First-principles data

When rhombohedral elemental antimony is calculated with r2SCAN+D3(BJ) (remark: doubtful: it includes the strain energy of another functional's geometry), the energy relative to the Pm-3m phase is -67.84 meV per atom.